Within HSE06 hybrid DFT, Ti2NbMoSi4 (Pmm2) (remark: doubtful: it includes the strain energy of another functional's geometry) is found to have an enthalpy of formation of -0.4 eV/atom.

CaLuRh2 (P4/mmm) was studied in HSE06 hybrid DFT (remark: doubtful: it includes the strain energy of another functional's geometry), where its enthalpy of formation equals -0.8 eV/atom.

A15 Nb3Ga was studied in GGA-PBEsol, where its enthalpy of formation equals -0.2 eV/atom.

MgZr2Au3 (P4/mmm) was studied in HSE06 hybrid DFT, where its enthalpy of formation equals -0.5 eV/atom.

Within HSE06+D3(BJ), InGa3Te2Se2 (R3m) is found to have an enthalpy of formation of -0.5 eV/atom.

ZrNbCSi (P-3m1) was studied in PET-MAD-S 1.6 (machine-learned potential), where its enthalpy of formation equals -0.7 eV/atom.

Within PET-MAD-S 1.6 (machine-learned potential), ordered CdS0.75Se0.25 (P3m1) is found to have an enthalpy of formation of -0.8 eV/atom.

β-Co2As2O7 (C2/m) was studied in GGA-PBEsol (remark: doubtful: it relaxed to a cell whose proportions differ from the given one's by over 8%), where its enthalpy of formation equals -1.0 eV/atom.

Nb4N2PAs (P-6m2) was studied in r2SCAN meta-GGA, where its enthalpy of formation equals -0.9 eV/atom.

Sn2CuIn (P4/mmm) was studied in DFT-LDA, where its enthalpy of formation equals 0.2 eV/atom.

Within DFT-LDA, Bi2SSe2 (C2/m) is found to have an enthalpy of formation of -0.4 eV/atom.

V4SnTe8 (F-43m) was studied in DFT-LDA (remark: doubtful: it includes the strain energy of another functional's geometry), where its enthalpy of formation equals -0.3 eV/atom.

Within HSE06 hybrid DFT, ZrTaB4 (Immm) (remark: doubtful: it includes the strain energy of another functional's geometry) is found to have an enthalpy of formation of -0.9 eV/atom.

Within r2SCAN+D3(BJ)-ATM+SOC, HfPt2S3Se3 (Cm) (remark: doubtful: it includes the strain energy of another functional's geometry) is found to have an enthalpy of formation of -0.8 eV/atom.

Within rVV10, Ta2VGeSi5 (C2) (remark: doubtful: it includes the strain energy of another functional's geometry) is found to have an enthalpy of formation of -0.2 eV/atom.

Within PET-OMat-S (machine-learned potential), Mg2Zr2Al (I4/mmm) is found to have an enthalpy of formation of -0.2 eV/atom.

Ag2HgSnSe2Te2 (Fmm2) was studied in r2SCAN meta-GGA, where its enthalpy of formation equals -0.2 eV/atom.

Ru4Ni2AlGa5 (I4mm) was studied in r2SCAN meta-GGA, where its enthalpy of formation equals -0.4 eV/atom.

Within SCAN, NaLiTa2S4 (P-3m1) (remark: doubtful: it includes the strain energy of another functional's geometry) is found to have an enthalpy of formation of -1.4 eV/atom.

Within HSE06 hybrid DFT, InAl3Sb2As2 (Amm2) is found to have an enthalpy of formation of -0.4 eV/atom.

Within MACE-MPA-0 (machine-learned potential), MgLaGe2 (P4/mmm) is found to have an enthalpy of formation of -0.5 eV/atom.

Cu2ZnGeTeSe3 (P1) was studied in SevenNet-l3i5 (machine-learned potential), where its enthalpy of formation equals -0.3 eV/atom.

Within r2SCAN meta-GGA, Al6PSb5 (P3m1) is found to have an enthalpy of formation of -0.3 eV/atom.

HfTaNb2N4 (P4mm) was studied in rVV10 (remark: doubtful: it includes the strain energy of another functional's geometry), where its enthalpy of formation equals -1.2 eV/atom.

Within r2SCAN meta-GGA, SrRhNi (Imma) is found to have an enthalpy of formation of -0.1 eV/atom.

Within r2SCAN meta-GGA, Ca2AuZn2 (Immm) is found to have an enthalpy of formation of -0.5 eV/atom.

Within MS-PBEl, Nb2BSb (P63/mmc) is found to have an enthalpy of formation of -0.5 eV/atom.

Within DFT-LDA, MgCd2ZnS4 (P3m1) (remark: doubtful: it includes the strain energy of another functional's geometry) is found to have an enthalpy of formation of -0.9 eV/atom.

ScNiCu (Cmcm) was studied in r2SCAN meta-GGA, where its enthalpy of formation equals -0.4 eV/atom.

Nb6Cr (C2/m) was studied in MACE-MPA-0 (machine-learned potential), where its enthalpy of formation equals 0.0 eV/atom.

Within PET-OMat-S (machine-learned potential), MgAg2SnSe3Te (Cm) is found to have an enthalpy of formation of -0.4 eV/atom.

Within MACE-MPA-0+D3(BJ) (machine-learned potential), SrZrP2O8 (C2/m) is found to have an enthalpy of formation of -3.0 eV/atom.